First-principles data

Sn₂Cu₄Se₃STe₂ (P1) by optPBE-vdW => cell volume per atom 26 A^3/atom
Ga₂Cu₂Te₃S (C2) by HSE06 => E_f -0.5 eV per atom
NiTiGe (Pnma), +1% uniaxial strain along [010] by MACE-MPA-0 (machine-learned potential) => cell volume per atom 14 A^3/atom
silver thiophosphate (Pmn2₁), +1.5% biaxial strain in the (001) plane, other dimensions held by PBEsol => lowest zone-center optical phonon frequency (negative if imaginary) 31.29 cm⁻¹
InGeTe₂ (R-3m) by PBEsol => cell volume per atom 27 A^3/atom
InGaTe2 (P3m1), +2.4% biaxial strain in the (0001) plane by r2SCAN+D3(BJ) => (0001) out-of-plane strain -1.712 %
V3RuN (Pm-3m) by PBEsol+DMFT => highest long-lived on-site d-electron moment in the paramagnetic (PM) phase 0.238 μB, largest instantaneous d-shell moment m_inst 1.846 μB, quasiparticle mass renormalization 1.341
AgCu₂K₃C₆ (C2/m) by r2SCAN+D4 => cell volume per atom 22 A^3/atom